First-principles data

interstitial C near the interface of nitrided SiO2 on the polar faces of 4H-SiC, 0.4 Å into the 4H-SiC from interface 1, the Si face, (0001), of 4H-SiC against nitrided SiO2, bonded to 4 Si at charge +2, bonded to 4 Si at charge -2 by r2SCAN meta-GGA (remark: one site in one model; shallow levels aren't counted; the defect moves or rebonds away from this site) => trap charge state in equilibrium with E_F at E_v of 4H-SiC 1 e, stable charge state for E_F at the 4H-SiC conduction band minimum -2 e